Crystal & Symmetry & System & Functional & Ionization energy [eV] \\
\hline
4H-lead diiodide & - & ultrathin sheet, 2 monolayers & HSE06@PBE & 6.75 \\
CdZn$_{2}$Se$_{3}$ & No. 11 & ultrathin sheet, 2 monolayers & optPBE-vdW & 6.07 \\
ordered InP$_{0.5}$As$_{0.5}$(100) surface & No. 31 & film 8.5 angstroms in thickness & hybrid DFT (HSE06) & 5.48 \\
strontium trisulfide (SrS$_{3}$) & No. 41 & (100) surface, film 13.5 angstroms in thickness & optB88-vdW & 4.73 \\
Na$_{2}$Li$_{2}$PbSb$_{2}$ & - & thin film exposing the (10$\bar{1}$1) face, ~8 Å thick, indexed on the ordered crystal's axes & DFT-PBEsol & 3.73 \\
ScBiO$_{3}$(001) surface & No. 14 & film 11.3 angstroms in thickness & r²SCAN+rVV10 & 5.69 \\
InAlPSb(010) surface & No. 9 & film 8.5 angstroms in thickness & hybrid DFT (HSE06) & 5.45 \\
Pb2CdSeTe2 & P3m1 & (11-20) surface, 8.7 Å film & MS1 & 4.90 \\
In$_{2}$GaAlSe$_{6}$(010) surface & No. 15 & film 8.2 angstroms in thickness & HLE16 & 6.85 \\
Lu$_{2}$S$_{2}$Te(010) surface & No. 71 & film 7.8 angstroms in thickness & r²SCAN+D3(BJ)-ATM+SOC & 5.51 \\
AuGaS$_{2}$(010) surface & No. 9 & film 16.8 angstroms in thickness & HISS & 6.72 \\
ZnSbI & No. 63 & ultrathin sheet, thickness 1 layer & HSE12+SOC & 5.34 \\
ordered GaAs$_{0.5}$Sb$_{0.5}$(100) surface & No. 31 & film 6.2 angstroms in thickness & hybrid DFT (HSE06) & 5.18 \\
matlockite-type terbium oxide chloride(100) surface & - & film 3.9 angstroms in thickness & DFT (r2SCAN) & 5.11 \\
SnSi$_{6}$C(010) surface & No. 8 & film 7.3 angstroms in thickness & TPSS & 4.54 \\
titanium monosulphide (TiS) & No. 109 & (100) surface, film 11.2 angstroms in thickness & DFT (r2SCAN) & 4.51 \\